First-principles data

A neutral Cd interstitial in Mg2CdZn3S6 (Cm) (24-atom cell) was studied in HSE06, where its largest displacement of a host atom equals 0.209 angstrom. Within r²SCAN, a neutral H interstitial in Ca3Cu2Zn2P4 (P-3m1) (44-atom cell) is found to have a largest displacement of a host atom of 0.244 angstrom. A neutral Te interstitial in CdZnSeTe (I212121) (32-atom cell) was studied in HSE06, where its largest displacement of a host atom equals 1.544 angstrom. Within r²SCAN, a neutral S interstitial in Be2SSe4Zn3 (#8) (30 atoms/cell) is found to have a largest displacement of a host atom of 1.099 angstrom. Neutral interstitial H in Mo2NbW (#123) (32 atoms/cell) was studied in r²SCAN, where its largest displacement of a host atom equals 0.071 angstrom. Within r²SCAN, a neutral Al vacancy (site 2 of 3) in Ga2Al3N4P (R3m) (30-atom cell) is found to have a largest displacement of a host atom of 0.656 angstrom. A neutral Bi interstitial in Bi2IInSe4 (#12) (24 atoms/cell) was studied in r²SCAN, where its largest displacement of a host atom equals 1.639 angstrom. A neutral Cl interstitial in ordered TiCl1.5Br1.5 (#189) (24 atoms/cell) was studied in r2SCAN+D3(BJ), where its largest displacement of a host atom equals 1.694 angstrom. Neutral interstitial H in Pt3SnSr2 (#166) (24 atoms/cell) was studied in r²SCAN, where its largest displacement of a host atom equals 0.134 angstrom. A neutral H interstitial in Ti5Ge3 (Fmmm) (32-atom cell) was studied in r²SCAN, where its largest displacement of a host atom equals 0.050 angstrom. Within r²SCAN, neutral interstitial N in CuIn2Pd5 (#55) (32 atoms/cell) is found to have a largest displacement of a host atom of 0.140 angstrom. Neutral interstitial O in Al6Cu2IrRu3 (#123) (48 atoms/cell) was studied in r²SCAN, where its largest displacement of a host atom equals 0.286 angstrom. Within r²SCAN, neutral interstitial Li in RuSiTi (#62) (24 atoms/cell) is found to have a largest displacement of a host atom of 0.323 angstrom. Within r²SCAN, a neutral K interstitial in CuKTe (#187) (24 atoms/cell) is found to have a largest displacement of a host atom of 0.478 angstrom. A neutral O-site vacancy (5-fold site) in Na4NpO5 (#87) (30 atoms/cell) was studied in PBEsol, where its largest displacement of a host atom equals 0.294 angstrom. A neutral Mo-site vacancy (site 4 of 4) in Mo3Ta (#123) (32 atoms/cell) was studied in r²SCAN, where its largest displacement of a host atom equals 0.057 angstrom. Within r²SCAN, a neutral In interstitial in InGaBP3 (Imm2) (30-atom cell) is found to have a largest displacement of a host atom of 2.484 angstrom. Within r²SCAN, neutral interstitial B in BiSe5Y6 (#12) (36 atoms/cell) is found to have a largest displacement of a host atom of 0.464 angstrom. A neutral B interstitial in MgLa2CBi (P4/mmm) (40-atom cell) was studied in r²SCAN, where its largest displacement of a host atom equals 0.082 angstrom. Within r²SCAN, neutral interstitial Ar in GeHgSr2 (#225) (32 atoms/cell) is found to have a largest displacement of a host atom of 0.992 angstrom. A neutral O vacancy (4-fold site) in NaBiTi2O6 (P4mm) (30-atom cell) was studied in PBEsol, where its largest displacement of a host atom equals 0.725 angstrom. A neutral N interstitial in ZrNbCN (P3m1) (36-atom cell) was studied in r²SCAN, where its largest displacement of a host atom equals 0.229 angstrom. A neutral O interstitial in La6RhZn2 (P-62m) (27-atom cell) was studied in r²SCAN, where its largest displacement of a host atom equals 0.434 angstrom. Neutral interstitial B in Sc4Si3 (#220) (28 atoms/cell) was studied in r²SCAN, where its largest displacement of a host atom equals 0.352 angstrom. Neutral interstitial C in AlPt6Zn8 (#148) (30 atoms/cell) was studied in r²SCAN, where its largest displacement of a host atom equals 0.702 angstrom. Within r²SCAN, a neutral C interstitial in SrAg2Zn (R-3m) (32-atom cell) is found to have a largest displacement of a host atom of 0.439 angstrom. Within r²SCAN, neutral interstitial C in HfN6Nb3Ta2 (#187) (48 atoms/cell) is found to have a largest displacement of a host atom of 1.436 angstrom. Within r²SCAN, neutral interstitial O in CuRhV6 (#200) (32 atoms/cell) is found to have a largest displacement of a host atom of 0.153 angstrom. Within r²SCAN, neutral interstitial H in InZr7 (#225) (32 atoms/cell) is found to have a largest displacement of a host atom of 0.017 angstrom. Within r²SCAN, a neutral H interstitial in rock-salt potassium hydride (32 atoms/cell) is found to have a largest displacement of a host atom of 1.143 angstrom. Within r²SCAN, neutral interstitial N in RuTa3 (#223) (32 atoms/cell) is found to have a largest displacement of a host atom of 0.361 angstrom. Neutral interstitial F in AsKRb2 (#194) (32 atoms/cell) was studied in r²SCAN, where its largest displacement of a host atom equals 0.461 angstrom.